| Compound | Symmetry | Case | Theory | Remark | Result |
|---|---|---|---|---|---|
| the reaction HCOOH* → CHOH* + O* on Ru(10-15) precovered with 2.4 Me-amd per nm² | - | 1.69 nm² cell, Me-amd: N,N'-dimethylacetamidinate | optB88-vdW//rev-vdW-DF2 | the same calculation in rev-vdW-DF2 missed its lab check on clean surfaces' barriers; any barrier to entering the layer is left out | energy of the activated complex relative to the reactant in the gas phase -0.17 eV |
| (11-20) face of alpha-AlF3 | - | reaction AlBr3* → Al vacancy + AlBr3(g) at a top Al atom (originally bonded to 5 F), 1.39 nm² surface cell | r2SCAN+rVV10 | not checked against measurements; a state may be metastable | desorption energy of the etching product 3.24 eV |
| polar orthorhombic (Pca21) HfO2 with Gd on 6.25% of the cation sites and compensating vacancies on 1.56% of the O sites | - | (111) film at -3% biaxial strain, one quasi-random Hf30Gd2O63 cell, uniform polarization reversal with oxygen crossing the cation planes, through Pbcm | PBEsol | not checked against measurements | energy barrier to polarisation reversal, ΔEb 139.1 meV per formula unit; reaction energy of polarization switching, E_final − E_initial, without dopant rearrangement 11.8 meV per formula unit; switched charge density along c divided by two (Ps) 65.9 μC cm⁻² |
| a 2-atom Au cluster on TiN(111), with a full layer of F in the places of the next N | - | lowest heaped or upright form | r2SCAN+rVV10 | an idealized termination | shortest intracluster Au–Au distance 2.46 Å; minimum distance to surface F atoms 2.33 Å; cluster charge by Bader (QTAIM) partitioning -0.01 e; net Hirshfeld spin moment of the cluster 0.0 Bohr magnetons; E_adh, frozen free-cluster reference (positive = bound) 0.51 eV |
| the gas-phase protolysis RuF5 + CH3OH → Ru(CH3O)F4 + HF | - | - | ωB97M-V//ωB97X-D3(BJ) | this method missed its lab check on transition metals' reaction enthalpies | enthalpy of reaction at 298 K -71.2 kJ/mol; molar Gibbs energy change on reaction at 100 °C and a pressure of 1 bar -64.5 kJ/mol; molar Gibbs energy change on reaction at 200 °C and a pressure of 1 bar -62.7 kJ/mol; molar Gibbs energy change on reaction at 300 °C and a pressure of 1 bar -61.1 kJ/mol; molar Gibbs energy change on reaction at 400 °C and a pressure of 1 bar -59.7 kJ/mol |
| the gas-phase ion-pair formation e⁻ + WOCl4(py) → WOCl3(py)⁺ + Cl⁻ + e⁻ | - | py: pyridine | ωB97M-V//ωB97X-D3(BJ) | not checked against measurements | thermochemical threshold at 0 K 6.28 eV |
| H-saturated Si(100)-(2×1) dimer surface, one H per dimer atom | - | reaction Si-H* + Ni(acac)2 → Si-Ni(acac)* + Hacac (ligand exchange on a hydrogen-ended surface), 1.18 nm² surface cell | transition-state theory on HSE06-D3(BJ)//r2SCAN+rVV10 | not checked against measurements; a structure isn't fully relaxed; crowded by its periodic images; its electronic state is in doubt; the products lie above the transition state | log10 of the rate coefficient in s⁻¹ for crossing the barrier out of the adsorbed state at 100 °C -5.6; log10 of the rate coefficient in s⁻¹ for crossing the barrier out of the adsorbed state at 200 °C -1.7; log10 of the rate coefficient in s⁻¹ for crossing the barrier out of the adsorbed state at 300 °C 0.8; log10 of the rate coefficient in s⁻¹ for crossing the barrier out of the adsorbed state at 400 °C 2.6 |
| an extra Ge atom in amorphous Cu50Ta50 | - | relaxed from the largest voids, mean over sites | PBEsol on r2SCAN geometries | the same calculation in r2SCAN missed its lab check; a learned potential made the glass; single hops understate the barrier to diffusion | single-hop diffusion barrier, easiest hop 0.86 eV |
| α-cristobalite SiO2(101) with 4.9 single silanols per nm² | - | band of the bend of CH bonded to two C and Ir (mixed with the skeletal bend at CH bonded to two C and Ir; the 2nd highest in wavenumber of 5 such; one mode per cell) at the reacting site after the step O-H* + Ir(MeCp)(chd) → O-Ir(chd)* + MeCpH (chd = 1,3-cyclohexadiene), 1.6 nm² cell | PBEsol | not checked against measurements; the product may have lower forms | infrared band strength per cell for out-of-plane polarisation 2.5 km/mol |
| the reaction AlI3* → AlI2* + I* on Al-terminated Al3Ta(110) precovered with 7.2 Br per nm² | - | 1.4 nm² cell | optB88-vdW//rev-vdW-DF2 | the same calculation in rev-vdW-DF2 missed its lab check on clean surfaces' barriers; the layer has a lower arrangement that the search missed; the surface itself rearranges; counts from the reactant's rearranged layer; may include a further rebuilding of the surface; it binds differently on the clean surface | change in apparent activation energy relative to the clean surface, both measured from the gas phase 1.75 eV |
| B3 aluminum arsenide | - | aluminum-on-arsenic antisite, M_tot = 2 μ_B at q = +2, M_tot = 3 μ_B at q = +1 | HISS | one charge is never the lowest (negative U); this method missed its lab check | E(2+/+) - E_VBM 0.20 eV; E_CBM - E(2+/+) 2.18 eV |
| hexagonal gallium nitride | - | chlorine in an interstitial position, charge state +1, free-carrier scattering neglected, defect concentration 1 × 10²⁰ cm⁻³, directionally averaged | HSE06 (partly with r2SCAN force constants) + T-matrix and Boltzmann transport | the same calculation in r2SCAN missed its lab check on dopants that give free carriers; the defect's scattering is probably a little low; rough, as a distortion around the defect is nearly unstable | 200 K lattice thermal conductivity 70.3 W/mK; 400 K lattice thermal conductivity 52.6 W/mK; 600 K lattice thermal conductivity 42.4 W/mK |
| monoclinic hafnium oxide | - | sulfur incorporated on the oxygen sublattice, charge -1, at a 3-fold site of O, C1 symmetry, atom: the defect's S, with 3 Hf and 5 O as neighbours | RPBE at r2SCAN's lattice | - | highest single-atom vibrational wavenumber with all other atoms frozen 500 cm^-1 |
| chlorine as an impurity at the asymmetrical 52.2° (3 -4 0)//(2 -11 10) boundary (Σ = 75) in NiAl with the CsCl structure | - | lowest-energy configuration from the search, coverage 3.25 nm⁻² | RPBE | not checked against measurements; the solute changed the boundary's structure; counted from an added atom in the bulk, though it's lower there on a host's site; a lower structure may exist | segregation energy from an interstitial site in bulk NiAl (negative if bound) (mean per solute atom) -5.23 eV |
| monoclinic zirconia | - | nitrogen–yttrium defect pair (N_O–Y_Zr), charge +3, at a 3-fold site of O, C1 symmetry, local vibrational mode: the 2nd highest of 2, an asymmetric O-N-O stretch | r2SCAN | its lab check passed, but had no case like this | ν_harm(¹⁵N) − ν_harm(¹⁴N) for isotopic substitution of the defect N -18.7 cm^-1 |
| otherwise H-covered AlN(0001) | - | reaction In(CH3)3(g) + NH2* → NH(In(CH3)2)* + CH4(g) (exchange with a surface group; the two bonds swap partners) at a surface Al atom, H on three top atoms in four, a neighbouring Al bears H, 1.00 nm² cell | transition-state theory on r2SCAN+rVV10 | not checked against measurements; a lower path may exist; other bonds change too; the surface rearranged as it relaxed | log10 of the gas-surface reaction rate in s⁻¹ per free site at a reactant gas pressure of 1 Torr and 1100 °C -0.2; log10 of the gas-surface reaction rate in s⁻¹ per free site at a reactant gas pressure of 1 Torr and 1350 °C 0.0; log10 of the gas-surface reaction rate in s⁻¹ per free site at a reactant gas pressure of 1 Torr and 1600 °C 0.2 |
| Si3N4(0001) (beta phase) with surface concentrations of 6.0 × 10¹⁴ F/cm² and 6.0 × 10¹⁴ NH/cm² | - | ligand transfer F* + HBr → Br* + HF, which hands Br to a top Si atom (originally bonded to 3 N and 1 F), 1.50 nm² surface cell | rev-vdW-DF2//r2SCAN+rVV10 | r2SCAN+rVV10 missed its lab check on barriers | forward activation barrier starting from the adsorbed reactant 1.99 eV; transition state energy with respect to the separated reactants 1.78 eV; reverse barrier height referenced to the adsorbed products 1.33 eV; overall barrier including desorption (largest rise from any state to a later one) 1.99 eV |
| amorphous In-Ga-Zn-O (In:Ga:Zn = 3:1:2) | - | In atom (bonded to 6 O; 3.81 Å from the defect) at an O vacancy holding one H (charge -1; as H on metal; the missing O was bonded to 1 In and 2 Zn; nearest metals Zn at 1.8 Å, Zn at 2.0 Å, In at 2.1 Å, In at 3.3 Å and Ga at 3.4 Å) | LAK on r2SCAN geometries | such values missed their lab check, which had only other elements; a learned potential made the glass; it may ionize in a larger cell; metals trap two of the electrons, and in HSE06 such forms are almost never as stable as charge +1 | C_Q(¹¹⁵In) 318 MHz |
| α-alumina | R-3c, No. 167 | yttrium–vacancy defect pair (Y_Al–V_Al), lowest-energy structure taken separately for each charge | r2SCAN | not checked against measurements | E(-/3-) - E_VBM 1.09 eV; linear pressure coefficient of ε(-1/-3) − E_VBM 12 meV/GPa; pressure derivative of the (-1/-3) level depth below the conduction-band minimum 37 meV/GPa |
| CHC(O)O* fragmentation step giving CO2* + CH* on an Pt(111) slab | - | - | harmonic transition-state theory on rev-vdW-DF2 | this method missed its lab check on barriers | log10 of the forward rate coefficient in s⁻¹ at 200 °C 6.9; log10 of the forward rate coefficient in s⁻¹ at 300 °C 8.1; log10 of the forward rate coefficient in s⁻¹ at 400 °C 9.0; log10(k_rev/s⁻¹) at 300 °C, per site at unit coverages -4.0 |
| fluorinated monoclinic ZrO2(-111) surface at a F coverage of 18.0 nm⁻² | - | reaction Zr(tfac)* + F* + Htfac(g) → Zr(tfac)2* + HF(g) (tfac = trifluoroacetylacetonate) at a top Zr atom (originally bonded to 6 F; already out on the surface, 6.4 Å from its lattice site), 1.33 nm² cell of a rebuilt version of the surface | r2SCAN+rVV10 | not checked against measurements; crowded by its periodic images; the surface has many rebuilt forms, and lower ones may exist; the surface is metastable, as it has a lower form | ΔE_uptake of the ligand -0.57 eV |
| the product complex of the gas-phase protolysis Ir(hfac)(CO)2 + HCl → IrCl(CO)2 + Hhfac | - | singlet; Hhfac: hexafluoroacetylacetone (enol), hfac: hexafluoroacetylacetonate | ωB97X-D3(BJ) | - | d(H–O) for the bond formed by the reaction 1.00 Å; H-O MBO (bond formed on reaction) 0.86 |
| RuAl(110) (clean surface) | - | F atom (bonded to Al and Ru of the surface; one of 3 alike) of reacted hexafluorobutadiene (split into 3 × F (on Al and Ru) and C4F3 (on Al and Ru)), surface coverage 1.00 nm⁻² | PBEsol ΔSCF on r2SCAN+rVV10 geometries | not checked against measurements; other products may be lower | ΔEB(F 1s) + Φ(adsorbate-free surface), relative to the average over 6 F bonded to C in gaseous C4F6 -5.35 eV |
| Zr (zirconium) | P6_3/mmc, No. 194 | interstitial lithium diffusion | r2SCAN | not checked against measurements; activation energies built on it missed their lab check | migration barrier Em (∥ [001]) 0.19 eV; migration barrier in all three dimensions 0.39 eV |